First-principles data

## Zn₂SnSiN₄ (space group Pna2₁, No. 33), aluminum replacing silicon
the study of a defect (r2SCAN+rVV10, against HSE06's band edges, with one trapped carrier's self-interaction removed) results
defect formation energy E_f (E_F at midgap, most favorable chemical potentials): 0.67 eV

## ZnAs₂O₄ (space group P4₂/mbc, No. 135), scandium replacing zinc
the study of a defect (r2SCAN, against HSE06's band edges) results
defect formation energy E_f (E_F at midgap, most favorable chemical potentials): 0.40 eV

## BaBeO2 (space group Cmce), interstitial Au
the study of a defect (r2SCAN, against HSE06's band edges) results
defect formation energy E_f (E_F at midgap, most favorable chemical potentials): 5.63 eV
E_f(Au_i) at E_F = E_VBM + E_g/2 with μ_Au at its elemental value: 5.63 eV

## Ag₂Al₂Sn₃GeS₈ (space group P2₁, No. 4), indium replacing tin
the study of a defect (r2SCAN+rVV10, against HSE06's band edges) results
defect formation energy E_f (E_F at midgap, most favorable chemical potentials): 0.67 eV

## YBiMgSiO6 (space group Pc), interstitial Na
the study of a defect (r2SCAN, against HSE06's band edges, with one trapped carrier's self-interaction removed) results
defect formation energy E_f (E_F at midgap, most favorable chemical potentials): 5.18 eV
E_f(Na_i) at E_F = E_VBM + E_g/2 with μ_Na at its elemental value: 3.25 eV

## Al₇As₅Se₃ (space group Pmc2₁, No. 26), germanium replacing arsenic
the study of a defect (r2SCAN+rVV10, against HSE06's band edges, with one trapped carrier's self-interaction removed) results
defect formation energy E_f (E_F at midgap, most favorable chemical potentials): 0.65 eV

## Al3SbTe2Se (space group Pc), Mg on Al's site
the study of a defect (r2SCAN+rVV10, against HSE06's band edges, with one trapped carrier's self-interaction removed) results
defect formation energy E_f (E_F at midgap, most favorable chemical potentials): 0.84 eV

## LiAgCdSiO4 (space group I-4), Pd on Ag's site
the study of a defect (r2SCAN+rVV10, against HSE06's band edges) results
defect formation energy E_f (E_F at midgap, most favorable chemical potentials): 2.14 eV

## Al₁₆P₈I₁₃Br₁₁ (space group P1, No. 1), tellurium replacing iodine
the study of a defect (r2SCAN+rVV10, against HSE06's band edges) results
defect formation energy E_f (E_F at midgap, most favorable chemical potentials): 0.62 eV

## Sc₃O₄F (space group C2/m, No. 12), hydrogen in an interstitial position
the study of a defect (r2SCAN, against HSE06's band edges) results
defect formation energy E_f (E_F at midgap, most favorable chemical potentials): 0.58 eV

## TiO₂-OI, silver in an interstitial position
the study of a defect (r2SCAN, against HSE06's band edges) results
defect formation energy E_f (E_F at midgap, most favorable chemical potentials): 4.74 eV
E_f(Ag_i) at E_F = E_VBM + E_g/2 with μ_Ag at its elemental value: 4.74 eV

## GaAl3O6 (space group Pna21), interstitial Au
the study of a defect (r2SCAN, against HSE06's band edges) results
defect formation energy E_f (E_F at midgap, most favorable chemical potentials): 6.96 eV
E_f(Au_i) at E_F = E_VBM + E_g/2 with μ_Au at its elemental value: 6.96 eV

## RbMg2AsI2 (space group P-4m2), Te on I's site
the study of a defect (r2SCAN+rVV10, against HSE06's band edges, with one trapped carrier's self-interaction removed) results
defect formation energy E_f (E_F at midgap, most favorable chemical potentials): 0.26 eV
acceptor PL peak energy: 1.41 eV
classical barrier for nonradiative carrier capture: 1.26 eV

## ZnBeTe₂ (space group I-42d, No. 122), hydrogen in an interstitial position
the study of a defect (r2SCAN+rVV10, against HSE06's band edges) results
defect formation energy E_f (E_F at midgap, most favorable chemical potentials): 1.81 eV

## Li3Nb2VO6 (space group Cmcm), interstitial H
the study of a defect (r2SCAN, against HSE06's band edges) results
defect formation energy E_f (E_F at midgap, most favorable chemical potentials): 2.54 eV

## Mg6PdHf5Br36 (space group P321), Li on Mg's site
the study of a defect (r2SCAN+rVV10, against HSE06's band edges, with one trapped carrier's self-interaction removed) results
defect formation energy E_f (E_F at midgap, most favorable chemical potentials): 0.86 eV

## Cu₂MgSiTe₄ (space group I-42m, No. 121), hydrogen in an interstitial position
the study of a defect (r2SCAN+rVV10, against HSE06's band edges) results
defect formation energy E_f (E_F at midgap, most favorable chemical potentials): 1.52 eV

## NaAgMgSnO₄ (space group P2₁/c, No. 14), palladium replacing silver
the study of a defect (r2SCAN+rVV10, against HSE06's band edges) results
defect formation energy E_f (E_F at midgap, most favorable chemical potentials): 1.24 eV

## Mg₃CdO₄ (space group Pmmm, No. 47), copper replacing magnesium
the study of a defect (r2SCAN, against HSE06's band edges) results
defect formation energy E_f (E_F at midgap, most favorable chemical potentials): 0.37 eV

## Al₂PI₂Br (space group I-42d, No. 122), tellurium replacing iodine
the study of a defect (r2SCAN, against HSE06's band edges) results
defect formation energy E_f (E_F at midgap, most favorable chemical potentials): 0.75 eV

## Mg6PtHf5I36 (space group P321), Li on Mg's site
the study of a defect (r2SCAN+rVV10, against HSE06's band edges, with one trapped carrier's self-interaction removed) results
defect formation energy E_f (E_F at midgap, most favorable chemical potentials): 0.36 eV

## eulytite (Bi₄Si₃O₁₂), oxygen monovacancy
the study of a defect (r2SCAN, against HSE06's band edges) results
defect formation energy E_f (E_F at midgap, most favorable chemical potentials): 2.58 eV

## La2Pt2O5 (space group P42/m), N on O's site
the study of a defect (r2SCAN, against HSE06's band edges) results
defect formation energy E_f (E_F at midgap, most favorable chemical potentials): 2.61 eV

## AlSiAsO6 (space group P42nm), interstitial F
the study of a defect (r2SCAN, against HSE06's band edges) results
defect formation energy E_f (E_F at midgap, most favorable chemical potentials): 6.50 eV
E_f(F_i) at E_F = E_VBM + E_g/2 with μ_F at its elemental value: 3.72 eV

## wurtzite CdTe, antimony replacing tellurium
the study of a defect (r2SCAN+rVV10, against HSE06's band edges, with one trapped carrier's self-interaction removed) results
defect formation energy E_f (E_F at midgap, most favorable chemical potentials): 0.62 eV

## dimorphite (As4S3) (space group Pnma), P on S's site
the study of a defect (r2SCAN+rVV10, against HSE06's band edges) results
defect formation energy E_f (E_F at midgap, most favorable chemical potentials): 1.15 eV

## InGa₃As₄ (space group I-42m, No. 121), hydrogen in an interstitial position
the study of a defect (r2SCAN+rVV10, against HSE06's band edges) results
defect formation energy E_f (E_F at midgap, most favorable chemical potentials): 1.96 eV

## LiZn₁₀GaGe₈Se₁₆S₁₂ (space group C2, No. 5), arsenic replacing selenium
the study of a defect (r2SCAN+rVV10, against HSE06's band edges) results
defect formation energy E_f (E_F at midgap, most favorable chemical potentials): 1.31 eV

## Sr2BiTaO6 (space group P21/c), Be on Bi's site
the study of a defect (r2SCAN, against HSE06's band edges) results
defect formation energy E_f (E_F at midgap, most favorable chemical potentials): -0.01 eV

## CuCd₂AlTe₄ (space group I-4, No. 82), hydrogen in an interstitial position
the study of a defect (r2SCAN+rVV10, against HSE06's band edges) results
defect formation energy E_f (E_F at midgap, most favorable chemical potentials): 1.85 eV

## SnTe (space group P2₁3, No. 198), hydrogen in an interstitial position
the study of a defect (r2SCAN+rVV10, against HSE06's band edges) results
defect formation energy E_f (E_F at midgap, most favorable chemical potentials): 1.49 eV

## ringwoodite (Mg₂SiO₄), silver in an interstitial position
the study of a defect (r2SCAN, against HSE06's band edges) results
defect formation energy E_f (E_F at midgap, most favorable chemical potentials): 8.46 eV
E_f(Ag_i) at E_F = E_VBM + E_g/2 with μ_Ag at its elemental value: 8.46 eV